Simulation summary

Within r2SCAN, orthorhombic Sn$_2$Pb$_2$GeSTe$_4$ [Imm2] ((001)-plane biaxial strain: +0.5%) is found to have a hole eff. mass (directional harmonic avg.) of 0.101 mₑ, a strain energy E$_s$ of 0.453 meV atom⁻¹ and an average in-plane stress (tensile positive) of 0.542 GPa.
Within PBEsol, trigonal CdZn$_5$SSe$_5$ [P3m1] is found to have a hole eff. mass (directional harmonic avg.) of 0.269 mₑ.
Within r2SCAN+D3(BJ), trigonal ordered Ga$_{0.875}$Al$_{0.125}$Te$_{0.25}$Se$_{0.75}$ [P3m1] (-1% [1-100] uniaxial strain) is found to have a hole eff. mass (directional harmonic avg.) of 0.354 mₑ, a strain energy E$_s$ of 0.722 meV atom⁻¹ and an axial stress under uniaxial loading (tensile positive) of -0.870 GPa.
monoclinic MgAl$_2$Se$_2$Te$_2$ [C2] was studied in PBEsol (remark: doubtful), where its hole eff. mass (directional harmonic avg.) equals 0.376 mₑ.
Within SCAN, monoclinic CsK$_2$TlCl$_4$ [P2/m] ((010)-plane biaxial strain: +1.5%) is found to have a hole eff. mass (directional harmonic avg.) of 1.867 mₑ, a 50th-percentile optical transition energy of 9.406 eV, a strain energy E$_s$ of 1.197 meV atom⁻¹ and an average in-plane stress (tensile positive) of 0.444 GPa.
Within MS1, rhombohedral TlSbF$_6$ (thallium hexafluoroantimonate) [R-3] is found to have a hole eff. mass (directional harmonic avg.) of 3.193 mₑ and a ΔE relative to R-3m of -1.22 meV atom⁻¹.
monoclinic C$_{18}$H$_8$N$_4$O$_2$ [C2/m] (+2% [100] uniaxial strain) was studied in AK13 (remark: doubtful), where its hole eff. mass (directional harmonic avg.) equals 3.297 mₑ.
Within SCAN+rVV10, tetragonal Rb$_3$NbO$_4$ [I-42m] ((100)-plane biaxial strain: +3%) (remark: doubtful) is found to have a hole eff. mass (directional harmonic avg.) of 4.176 mₑ.
Within TPSS, tetragonal AgCdPS$_4$ [I-4] (constrained to the NaCdPS$_4$ lattice) (remark: doubtful) is found to have a hole eff. mass (directional harmonic avg.) of 1.097 mₑ.
Zr4Rh4SbAs3 [P-43m] (-2.25% uniaxial strain along [001], other dimensions held) was studied in OFR2, where its hole eff. mass (directional harmonic avg.) equals 0.373 mₑ.
Within PBEsol+D3(BJ), triclinic C$_7$H$_7$ClO$_4$ [P-1] (under 2 GPa) is found to have a hole eff. mass (directional harmonic avg.) of 3.293 mₑ.
orthorhombic CuCoSnS$_4$ [Imma] was studied in r2SCAN, where its hole eff. mass (directional harmonic avg.) equals 2.051 mₑ, its Hill-averaged shear modulus G$_H$ equals 51.60 GPa, its modulus of elasticity (Hill average) equals 131.2 GPa, its Hill-averaged Poisson ratio equals 0.272 and its polycrystalline P-wave velocity equals 5.786 km/s.
monoclinic NaP$_3$O$_8$ [C2/m] was studied in TPSS, where its hole eff. mass (directional harmonic avg.) equals 1.728 mₑ.
Within r2SCAN+D3(BJ), tetragonal CO$_2$ (carbon dioxide) [P4$_2$/mnm] (remark: doubtful: two programs disagree under rVV10) is found to have a hole eff. mass (directional harmonic avg.) of 3.377 mₑ.
rhombohedral CdCO$_3$ (cadmium carbonate) [R-3c] (constrained to the ZnCO$_3$ lattice) was studied in vdW-DF2, where its hole eff. mass (directional harmonic avg.) equals 1.540 mₑ.
Al4Se4BrClI2 [P1] was studied in PBEsol+D3(BJ) (remark: doubtful), where its hole eff. mass (directional harmonic avg.) equals 0.742 mₑ.